Calculated properties

Calculations on Fm-3m tin telluride (111) with a R-3m TlErS₂(0001) overlayer with r2SCAN+rVV10 yield a work of separation W_sep of 0.240 J/m^2, a minimum interfacial distance of 3.23 angstrom and an interfacial dipole of -0.171 eV.
Calculations on Fm-3m calcium telluride (100) with a P4/mmm iron platinum (101) overlayer with r2SCAN+rVV10 (remark: this method failed a lab check: work of separation) yield a work of separation W_sep of 1.43 J/m^2.
Calculations on Fm-3m Ag(100) on Pbcm PbO(100) with r2SCAN+rVV10 (remark: this method failed a lab check: work of separation) yield a work of separation W_sep of 0.668 J/m^2.
Calculations on Fd-3m silicon(110) with a P4/mmm potassium tetrachloroplatinate (111) overlayer, fit 2 with r2SCAN+rVV10 yield a work of separation W_sep of 0.965 J/m^2, a minimum interfacial distance of 2.12 angstrom and an interfacial dipole of -0.875 eV.